Simulation summary

monoclinic Pb4SSe2Te (space group P2/m), -1.6% biaxial strain in the (001) plane
functional: PBEsol
total energy per atom referenced to zero strain: 2.989 meV per atom
direction-averaged in-plane stress σ_ip (positive for tension): -1.091 GPa

rhombohedral MgCdSSe (space group R3m), -0.75% biaxial strain in the (0001) plane
functional: r²SCAN
total energy per atom referenced to zero strain: 0.981 meV per atom
direction-averaged in-plane stress σ_ip (positive for tension): -0.729 GPa